Simulation summary

Si2N2O (space group Cmc2_1), aluminum–hydrogen complex (Al(Si)–H(i)), charge 0, atom: N with 1 H at 1.03 Å, 2 Si at 1.78 to 1.79 Å and 1 Al at 1.96 Å, 1.0 Å from the defect | HSE06 ΔSCF on r2SCAN geometries (remark: such values missed their lab check) | ΔEB(N 1s) relative to the perfect crystal 1.82 eV
NH2- and NH-covered beta-phase Si3N4(0001) (6.0 and 6.0 per nm², respectively), N atom (in C7H13HfN2; bonded to 2 C and Hf; accepting an H bond from N) of the adsorbed product of the step N-Hf(C5H5)(NMe2)2* + NH3 → N-Hf(C5H5)(NH2)(NMe2)* + HNMe2 (earlier: HfCp(NMe2)3 binds at N-H and loses NMe2 as HNMe2), at a coverage of 0.67/nm² | HSE06 ΔSCF on r2SCAN+rVV10 geometries (remark: not checked against measurements; the product may have lower forms) | N 1s core-level shift relative to N bonded to 2 C and one Hf in gas-phase CpHf(NMe2)3 -1.13 eV
clean (0001)-oriented α-Al2O3 surface, N atom (bonded to 2 C, and to Al of the surface) of intact adsorbed pyridine, at a coverage of 0.73/nm² | r2SCAN ΔSCF on r2SCAN+rVV10 geometries (remark: not checked against measurements; less sure, as electrons probably drifted into a level that the hole pulls down) | core-level N 1s binding-energy shift (relative to N bonded to 2 C in gaseous pyridine) 1.41 eV | final-state (screening) part of the N 1s shift (relative to N bonded to 2 C in gaseous pyridine) -0.95 eV
dried a-SiO2 with strained, exposed Si atoms and 1.4 free OH groups per nm², N atom (bonded to 2 H and C, and to Si of the surface) of intact adsorbed BuNH2, at a coverage of 0.69/nm² | PBEsol ΔSCF on r2SCAN+rVV10 geometries (remark: not checked against measurements; one small patch, and a learned potential made the glass; the surface is metastable, as it has a lower form) | core-level N 1s binding-energy shift (relative to N bonded to 2 H and C in gaseous BuNH2) 2.64 eV
amorphous HfO2 with 6.7 OH per nm², N atom (bonded to 2 C and Si, and to Hf of the surface) of intact adsorbed SiMe2(NMe2)2, coverage 0.84 per nm² | r2SCAN ΔSCF on r2SCAN+rVV10 geometries (remark: not checked against measurements; one small patch, and a learned potential made the glass) | N 1s binding energy shift relative to N bonded to 2 C and one Si in gas-phase SiMe2(NMe2)2 -0.34 eV | N 1s core-level shift in the initial-state approximation, referenced to N bonded to 2 C and Si in gaseous Me2Si(NMe2)2 1.06 eV | N 1s core-level shift due to final-state relaxation (reference: nitrogen attached to 2 C and one Si in an isolated SiMe2(NMe2)2 molecule) -1.40 eV
bare (111)-oriented rhodium surface, N atom (in NH2; bonded to 2 H, and to 2 Rh of the surface; one of 2 alike) of the adsorbed product of the step N2H4 → NH2* + NH2* (N2H4 dissociates at its N-N bond), at a coverage of 1.01/nm² | RPBE ΔSCF on r2SCAN+rVV10 geometries (remark: not checked against measurements; the product may have lower forms) | N 1s binding energy shift with respect to N bound to 2 H and another N in gaseous N2H4 (adsorbate-free surface's work function added) -2.85 eV
2H-WS2 (space group P63/mmc), N on S's site next to interstitial H, 2H polytype, at the measured lattice, charge 0, atom: N with 1 H at 1.02 Å and 3 W at 2.10 Å, part of the defect | PBEsol ΔSCF on r2SCAN geometries (remark: such values missed their lab check) | N 1s core-level shift with respect to N_S in the -1 charge state 1.94 eV
bare (0001)-oriented ruthenium surface, N atom (in NH2; bonded to 2 H, and to 2 Ru of the surface; one of 2 alike) of the adsorbed product of the step N2H4 → NH2* + NH2* (N2H4 dissociates at its N-N bond), at a coverage of 0.99/nm² | PBEsol ΔSCF on r2SCAN+rVV10 geometries (remark: not checked against measurements; the product may have lower forms) | N 1s binding energy shift with respect to N bound to 2 H and another N in gaseous N2H4 (adsorbate-free surface's work function added) -2.69 eV